Crystal & Space group & System & Functional & Result \\
\hline
NbW$_{5}$CN$_{5}$ & Pm & - & MS-B86bl & density of states within about 0.4 eV of the Fermi level 0.408 states/eV per atom \\
Hf$_{2}$Al$_{2}$Si$_{2}$C$_{5}$ & R3m & Si$_{\mathrm{Al}}^{×}$ (3-fold site), 44-atom host supercell & LDA & density of states within about 0.4 eV of the Fermi level 0.186 states/eV per atom \\
β-W & - & Ag$_{\mathrm{W}}$ (14-fold site), doped with 6.25% silver & PBEsol & density of states within about 0.4 eV of the Fermi level 0.528 states/eV per atom \\
NbW$_{6}$Mo & Cmmm & Cr$_{\mathrm{W}}$ (site 2 of 3), 1 out of 24 & HSE06 & density of states within about 0.4 eV of the Fermi level 0.327 states/eV per atom \\
PtIn2 & Fm-3m & Pb substituting for In, 1 in 16 & HSE03 & density of states within about 0.4 eV of the Fermi level 0.385 states/eV per atom \\
HfTiN$_{2}$ & R$\bar{3}$m & Ti$_{\mathrm{Hf}}^{×}$, 28-atom host supercell & MGGAC & density of states within about 0.4 eV of the Fermi level 0.406 states/eV per atom \\
Ba$_{3}$Ti$_{2}$S$_{7}$ & I4/mmm & - & PBEsol & density of states within about 0.4 eV of the Fermi level 0.264 states/eV per atom \\
Ca$_{2}$Zn$_{4}$Ga$_{3}$Si & P$\bar{4}$m2 & In$_{\mathrm{Zn}}$ (site 3 of 3), 1 out of 12 & HSE06 & density of states within about 0.4 eV of the Fermi level 0.270 states/eV per atom \\
FeGa5 & I4/mcm & - & PBEsol & density of states within about 0.4 eV of the Fermi level 0.589 states/eV per atom; spin polarisation near the Fermi level -25.32 %; largest spin moment on one atom 0.693 μB \\
MgNbPt$_{2}$ & P4/mmm & - & LDA & density of states within about 0.4 eV of the Fermi level 0.431 states/eV per atom \\
TiFe2Zn20 & Fd-3m & - & PBEsol & density of states within about 0.4 eV of the Fermi level 0.327 states/eV per atom; shear modulus (Hill average) 63.84 GPa; Young's modulus (Hill average) 161.8 GPa; elastic constant C11 192.2 GPa; elastic constant C12 77.55 GPa; elastic constant C44 68.60 GPa \\
CaAu$_{2}$Ge$_{2}$ & I4/mmm & - & HSEsol & density of states within about 0.4 eV of the Fermi level 0.261 states/eV per atom \\